First-principles data

Calculations on Cs3Lu2Cl9 (R3m) with r²SCAN+rVV10 yield a formation energy of -2.59 eV/atom.
With r²SCAN+rVV10, we obtain for Ba3AsI3 (P2_1/m) a volume of 45.8 Å³/atom.
With PBE, we obtain for Ta3RhB4 (Pmmm) (no spin) a density of 13.06 g/cm³, a cohesive energy of 7.59 eV/atom and a states at Fermi level of 0.55 per eV per atom.
With r²SCAN+rVV10, we obtain for Li2CdCl4 (Cm) a volume of 21.7 Å³/atom.
When AgBiTe2 (rocksalt (B1), Fm-3m) is measured, the band gap is 0.3 eV. With GLLB-SC, we obtain for silver bismuth ditelluride (P2_12_12_1) a theoretical band gap in GLLB-SC of 1.19 eV.
Calculations on PuSbTe (P4/nmm) with r²SCAN+rVV10 yield a density of 9.52 g/cm³, an energy above competing phases of -92 meV/atom, a cohesive energy of 4.14 eV/atom and a states at Fermi level of 0.17 per eV per atom.
Calculations on Li3Fe2O5 (C2) with r²SCAN+U yield a density of 4.04 g/cm³ and an energy above competing phases of 22 meV/atom.
With PBE, we obtain for indium manganite (P6_3/mmc) a shear modulus of 64 GPa and a Young's modulus of 171 GPa.
With r2SCAN, we obtain for Ba3CuMnSbO9 (Cmc21) a density of 6.58 g/cm³ and a cohesive energy of 4.96 eV/atom.
Calculations on gamma-InSe (R3m) with DD-RSH-CAM with spin-orbit coupling yield a theoretical excess of the least direct gap over the band gap by DD-RSH-CAM of 0.00 eV.
With r2SCAN, we obtain for CuZn2GaTe4 (Pmn2_1) a formation energy of -0.44 eV/atom.
With r²SCAN+rVV10, we obtain for Cs2CrAs2 (Amm2) a theoretical band gap of 0.99 eV.
With PBE, we obtain for Ti2Ta7O9 (P4/mmm) a density of 11.24 g/cm³, an energy above competing phases of 49 meV/atom, a cohesive energy of 7.42 eV/atom and a states at Fermi level of 0.26 per eV per atom.
Calculations on titanium orthosilicate (I4_1/amd) (spin polarization neglected) with PBE yield a volume of 9.9 Å³/atom.
Calculations on ordered Na1.5Li1.5AlP2 (Pmm2) with HSE06 yield a theoretical least direct gap of 2.12 eV.
Calculations on Ti3Fe3SiAs2 (P-62m) with r2SCAN yield a density of 6.61 g/cm³, an energy above competing phases of -11 meV/atom, a cohesive energy of 4.99 eV/atom and a states at Fermi level of 0.32 per eV per atom.
Calculations on WC-type ZrS (P-6m2) with the RPA on formation and cohesion (on PBE's orbitals) yield a formation energy by the RPA of -1.84 eV per atom and a cohesive energy by the RPA of 6.13 eV per atom.
With r²SCAN+rVV10, we obtain for tavorite-type Fe(SO4)(OH) (C2/c) a volume of 10.7 Å³/atom.
With r²SCAN+rVV10, we obtain for Li2CoS2 (I-4m2) a magnetic moment of 0.30 μB/atom.
With r2SCAN, we obtain for Ra2YInO5 (Ima2) a magnetic moment of 0.00 μB/atom.
Calculations on Ta5C2S4 (P3m1) with PBE yield a density of 8.96 g/cm³, an energy above competing phases of 17 meV/atom, a cohesive energy of 7.13 eV/atom and a states at Fermi level of 0.37 per eV per atom.
Calculations on BaLaF5 (C2/c) with r²SCAN+rVV10 yield a magnetic moment of 0.00 μB/atom.
With PBE, we obtain for SrIn2As2 (R-3m) a magnetic moment of 0.00 μB/atom.
Calculations on Ba2CrRuO6 (P6_3mc) with PBE+U yield a magnetic moment of 0.00 μB/atom.